Calculated properties

3R-Lu$_2$CCl$_2$, at 4.5 GPa by HSE06+D3(BJ) -> theoretical lowest direct band-gap energy E$_{dir}$ 1.740 eV
AgCuZnSiTe$_4$ [I$\bar{4}$, tetragonal] by r²SCAN -> softest optical mode frequency at q = 0 (negative if unstable) 43.93 cm-1, average lattice thermal conductivity at room temperature 2.929 W/(m·K), phonon thermal conductivity perpendicular to the c-axis at room temperature 3.126 W/(m·K), c-axis κ$_{lat}$ at room temperature 2.536 W/(m·K), lattice thermal conductivity (κ$_{xx}$ + κ$_{yy}$ + κ$_{zz}$)/3 at room temperature with one isotope per element 2.973 W/(m·K)